Within N12, In4BNP4 in R3m is found to have a formation enthalpy of 0.1 eV/atom.
Within rVV10+SOC, Ni4CuSn in C2/m is found to have a calculated band gap E_g of 0.0 eV.
Within r2SCAN-L, Ti3WAl2 in P4/mmm is found to have a N(E) within ~0.2 eV of E_F of 0.645 states/eV per atom.
Cu2CdGeS2Te2 in Fmm2 was studied in hybrid DFT (HSE06), where its mean atomic volume equals 24 Å3/atom.
NbAl3 in Pm-3m was studied in MACE-MPA-0 (machine-learned potential), where its formation enthalpy equals -0.3 eV/atom. In experiments on NbAl3 (I4/mmm), the formation enthalpy is -28.4 kcal/mol (298 K).
A15 V3Sn (-1% biaxial strain parallel to (111)) was studied in CHGNet 0.3.0 (machine-learned potential), where its elastic strain energy equals 1.007 meV atom⁻¹ and its mean in-plane normal stress in the tension-positive convention equals -1.143 GPa.
Within hybrid DFT (HSE06), Ag3HfF7 in Cm is found to have a calculated band gap E_g of 3.3 eV.
Pt3Ag2Cu2 in C2/m was studied in DFT (r2SCAN), where its wavenumber of the lowest-lying optical phonon at the Brillouin zone centre (negative if imaginary) equals 76.08 cm^-1.
Within r2SCAN+D3(BJ), TaFeTe2 in P3m1 (UUD spin structure) is found to have a calculated band gap E_g of 0.0 eV.
Cs3RbBr4 in Im-3m (in the unit cell of Cs3RbCl4) was studied in HSE06@PBE, where its calculated band gap E_g equals 5.8 eV.
Hf2InN in R-3m was studied in MS1, where its N(E) within ~0.2 eV of E_F equals 0.356 states/eV per atom.
TiNbNi2Zn2 in P-3m1 (+0.75% biaxial strain in the (0001) plane) was studied in WC, where its N(E) within ~0.2 eV of E_F equals 0.486 states/eV per atom.
Within r2SCAN+D4, C6H6In2F2O4 in P-1 is found to have an electron effective mass m* of 0.97 m₀.
Within hybrid DFT (HSE06), GeWS2Se2 in C2/m is found to have a N(E) within ~0.2 eV of E_F of 0.263 states/eV per atom.
Within DFT (r2SCAN), HfTiAg3 in P4mm (in the unit cell of HfTiCu3) is found to have a N(E) within ~0.2 eV of E_F of 0.383 states/eV per atom, a spin polarization near the Fermi level of -6.57 % and a maximum site-projected spin moment of 0.489 μB.
Ta2B in I4/mcm was studied in PET-MAD-S 1.6 (machine-learned potential), where its formation enthalpy equals -0.6 eV/atom.